r2SCAN molecular dynamics predicts that the O primary knock-on atom (PKA) in IGZO (layered, Ga/Zn-ordered structure, axes b < a < c, bonded to 1 Ga and 3 In, 182-atom cell at 0 K, kicked along [-1 0.76 0.51], 20° from pointing at a bonded neighbour, on a line that passes 0.8 Å from the In atom 2.1 Å ahead) has a largest single-atom E_kin excluding the struck atom, following a recoil of 11.9 eV of 2.3 eV, a largest single-atom E_kin excluding the struck atom, following a recoil of 17.2 eV of 3.5 eV, a largest single-atom E_kin excluding the struck atom, following a recoil of 20.6 eV of 4.2 eV, a largest single-atom E_kin excluding the struck atom, following a recoil of 24.8 eV of 5.1 eV and a largest single-atom E_kin excluding the struck atom, following a recoil of 27.1 eV of 5.6 eV.

r2SCAN molecular dynamics gives the Mo primary knock-on atom (PKA) in molybdenum disulphide (2H polytype, bonded to 6 S, 150-atom cell at 0 K, at r2SCAN+rVV10's lattice, kicked about 3° off [10-10], 65° from pointing at a bonded neighbour, on a line that passes 1.4 Å from the Mo atom 2.8 Å ahead) a largest single-atom E_kin excluding the struck atom, following a recoil of 6.91 eV of 0.3 eV, a largest single-atom E_kin excluding the struck atom, following a recoil of 11.9 eV of 1.9 eV, a largest single-atom E_kin excluding the struck atom, following a recoil of 14.3 eV of 2.0 eV, a largest single-atom E_kin excluding the struck atom, following a recoil of 17.2 eV of 2.8 eV, a largest single-atom E_kin excluding the struck atom, following a recoil of 20.6 eV of 3.7 eV and a largest single-atom E_kin excluding the struck atom, following a recoil of 24.8 eV of 4.8 eV.